First-principles data

Formula & Symmetry & System & Functional & Remark & Substitution energy [eV] \\
\hline
Mg3NbIr4 & P4/mmm & Sn substituting for Mg (site 3 of 3), 1 in 12 & r²SCAN+SOC & doubtful: it includes the strain energy of another functional's geometry & 0.16 \\